DFT results

Formula  Symmetry  Functional  ΔHf [eV atom⁻¹]
ordered Ta₀.₅Nb₀.₅Ru  P4/mmm, No. 123  r2SCAN  -0.33
ordered InTe₀.₅Se₀.₂₅S₀.₂₅  Cm, No. 8  PBE+D3(BJ)  -0.38